Calculated properties

| Formula | Space group | Case | Theory | Result |
|---|---|---|---|---|
| CsRbTiCl₆ | F4̄3m, No. 216 | - | PBEsol | calculated smallest direct gap 2.203 eV |
| Pb₂CrReO₆ | Fm3̄m, No. 225 | - | r²SCAN | density of states within about 0.2 eV of the Fermi energy 0.632 states/eV per atom; spin polarization around the Fermi energy 39.01 %; maximum local spin moment 2.557 Bohr magnetons |
| yttrium orthoaluminate (YAlO₃) | R3̄c, No. 167 | - | PBE0@PBE | calculated VBM–CBM gap 7.78 eV |
| ZnIn4SiN6 | Cm | - | SevenNet-0 (machine-learned potential) | incompressibility 132 GPa |
| Ti₂WGe₆ | C222, No. 21 | -3% biaxial strain parallel to (001) | r²SCAN | maximum first-shell W–neighbour separation r_max 2.744 Å; (001) out-of-plane strain 0.958 % |
| MoRu3 | Pm-3m | - | PBE | incompressibility 300 GPa |
| SnGe₉ | Imm2, No. 44 | - | PBEsol | average volume per atom 24.0 Å^3/atom |
| Mg3Cu5S7Se | P3m1 | - | MACE-MPA-0 (machine-learned potential) | elastic constant C44 12.52 GPa |